La2Au2Ga (P4/mbm) by PET-MAD-S 1.6 (machine-learned potential) -> elastic constant C44 28.00 GPa, Poisson's ratio (Hill average) 0.388, longitudinal speed of sound in a polycrystal 3.062 km/s, transverse speed of sound in a polycrystal 1.310 km/s, elastic Debye temperature 149.2 K
Y5Bi4Se (I4/m, No. 87) by SevenNet-l3i5 (machine-learned potential) -> elastic constant C44 11.90 GPa, Poisson's ratio (Hill average) 0.300, longitudinal speed of sound in a polycrystal 3.296 km/s, transverse speed of sound in a polycrystal 1.763 km/s, elastic Debye temperature 187.8 K
Mg2Pb3S3Se2 (R3m, No. 160) by PET-OMAD-S (machine-learned potential) -> elastic constant C44 40.47 GPa, Poisson's ratio (Hill average) 0.287, longitudinal speed of sound in a polycrystal 3.796 km/s, transverse speed of sound in a polycrystal 2.075 km/s, elastic Debye temperature 240.9 K
μ-Nb7Fe6 by MACE-MPA-0 (machine-learned potential) -> elastic constant C44 44.58 GPa, Poisson's ratio (Hill average) 0.368, longitudinal speed of sound in a polycrystal 5.483 km/s, transverse speed of sound in a polycrystal 2.509 km/s, elastic Debye temperature 342.7 K
ScFeCo2C (P4/mmm, No. 123) by MACE-MPA-0 (machine-learned potential) -> elastic constant C44 71.01 GPa, Poisson's ratio (Hill average) 0.299, longitudinal speed of sound in a polycrystal 6.104 km/s, transverse speed of sound in a polycrystal 3.268 km/s, elastic Debye temperature 487.9 K
Fe2CrCSn (P4/mmm, No. 123) by MACE-MPA-0 (machine-learned potential) -> elastic constant C44 64.32 GPa, Poisson's ratio (Hill average) 0.267
BaAu2GaAl (I-4m2) by PET-OMAD-S (machine-learned potential) -> elastic constant C44 31.73 GPa, Poisson's ratio (Hill average) 0.363, longitudinal speed of sound in a polycrystal 3.185 km/s, transverse speed of sound in a polycrystal 1.477 km/s, elastic Debye temperature 175.8 K
BaAgF6 (R-3m) by SevenNet-0 (machine-learned potential) -> elastic constant C44 11.15 GPa, Poisson's ratio (Hill average) 0.378, longitudinal speed of sound in a polycrystal 3.799 km/s, transverse speed of sound in a polycrystal 1.681 km/s, elastic Debye temperature 225.8 K
LiAuH2 (R-3m, No. 166) by GGA-PBEsol -> elastic constant C44 21.77 GPa, Poisson's ratio (Hill average) 0.279, longitudinal speed of sound in a polycrystal 2.917 km/s, transverse speed of sound in a polycrystal 1.616 km/s, elastic Debye temperature 248.2 K
H3SBr (R3m) by LDA (remark: doubtful: it relaxed to a cell whose proportions differ from the given one's by over 8%) -> elastic constant C44 12.97 GPa, Poisson's ratio (Hill average) 0.295
Sc5In2Al (I4/mmm, No. 139) by MACE-MPA-0 (machine-learned potential) (remark: doubtful: it relaxed to a cell whose proportions differ from the given one's by over 8%) -> elastic constant C44 55.25 GPa, Poisson's ratio (Hill average) 0.253, longitudinal speed of sound in a polycrystal 4.978 km/s, transverse speed of sound in a polycrystal 2.863 km/s, elastic Debye temperature 335.5 K
Mg2Al2Se3Te2 (P-3m1, No. 164) by MACE-MPA-0+D3(BJ) (machine-learned potential) -> elastic constant C44 10.19 GPa, Poisson's ratio (Hill average) 0.286
Ag2HgBr4 (I-4) by PET-OMat-S (machine-learned potential) -> elastic constant C44 6.45 GPa, highest zone-centre vibration of the computed cell 143.9 cm⁻¹, Poisson's ratio (Hill average) 0.283, longitudinal speed of sound in a polycrystal 1.780 km/s, transverse speed of sound in a polycrystal 0.979 km/s, elastic Debye temperature 99.91 K
Sr2NiCu (R3m, No. 160) by MACE-MPA-0 (machine-learned potential) -> elastic constant C44 7.77 GPa, Poisson's ratio (Hill average) 0.286, longitudinal speed of sound in a polycrystal 3.277 km/s, transverse speed of sound in a polycrystal 1.793 km/s, elastic Debye temperature 190.2 K
SrCoNi2 (R-3m, No. 166) by MACE-MPA-0 (machine-learned potential) -> elastic constant C44 14.83 GPa, Poisson's ratio (Hill average) 0.287, longitudinal speed of sound in a polycrystal 4.558 km/s, transverse speed of sound in a polycrystal 2.490 km/s, elastic Debye temperature 309.1 K
ordered LaCsSe0.75S0.25Te (R3m, No. 160) by PET-OMAD-S (machine-learned potential) -> elastic constant C44 17.52 GPa, highest zone-centre vibration of the computed cell 189.3 cm⁻¹, energy of mixing from LaCsSeTe and LaCsSTe in the R3m structure 0.357 meV/atom, Poisson's ratio (Hill average) 0.297, longitudinal speed of sound in a polycrystal 2.978 km/s, transverse speed of sound in a polycrystal 1.600 km/s
FeRhCo2 (I-4m2, No. 119) by PET-OMat-S (machine-learned potential) -> elastic constant C44 101.5 GPa, Poisson's ratio (Hill average) 0.283, longitudinal speed of sound in a polycrystal 4.927 km/s, transverse speed of sound in a polycrystal 2.708 km/s, elastic Debye temperature 391.6 K
Sc5AuCu4 (P4/mmm, No. 123) by PET-OMAD-S (machine-learned potential) -> elastic constant C44 54.43 GPa, Poisson's ratio (Hill average) 0.308, longitudinal speed of sound in a polycrystal 4.746 km/s, transverse speed of sound in a polycrystal 2.498 km/s, elastic Debye temperature 323.4 K
BaPdO3 (P63mc, No. 186) by SevenNet-l3i5 (machine-learned potential) -> elastic constant C44 9.15 GPa, Poisson's ratio (Hill average) 0.351
Ti2Ag5 (I4/mmm, No. 139) by EAM (force field) -> elastic constant C44 47.39 GPa, Poisson's ratio (Hill average) 0.364, longitudinal speed of sound in a polycrystal 3.994 km/s, transverse speed of sound in a polycrystal 1.848 km/s, elastic Debye temperature 239.0 K
KTlSe2 (I4/mcm, No. 140) by PET-MAD-S 1.6 (machine-learned potential) -> elastic constant C44 9.42 GPa, Poisson's ratio (Hill average) 0.259, longitudinal speed of sound in a polycrystal 2.557 km/s, transverse speed of sound in a polycrystal 1.459 km/s, elastic Debye temperature 156.1 K
ordered CsCaAs0.5Sb0.5 (P4mm, No. 99) by GGA-PBEsol -> elastic constant C44 6.34 GPa, Poisson's ratio (Hill average) 0.275, longitudinal speed of sound in a polycrystal 2.941 km/s, transverse speed of sound in a polycrystal 1.638 km/s, elastic Debye temperature 160.4 K
GaBP2 (P3m1, No. 156) by PET-OMat-S+D3(BJ) (machine-learned potential) -> elastic constant C44 57.05 GPa, Poisson's ratio (Hill average) 0.235, Vickers hardness (empirical estimate) 10.72 GPa, longitudinal speed of sound in a polycrystal 7.332 km/s, transverse speed of sound in a polycrystal 4.315 km/s, elastic Debye temperature 570.9 K
CrAg3Se4 (P-43m, No. 215) by GGA-PBEsol -> elastic constant C44 5.11 GPa, largest spin moment on one atom 1.496 μB, Poisson's ratio (Hill average) 0.365